Simulation summary

* Pt4PdZn5(110) surface in P4/mmm, 4.0 Å film: PBEsol mean density of states in a window of roughly ±0.2 eV centred on EF 0.388 states/eV per atom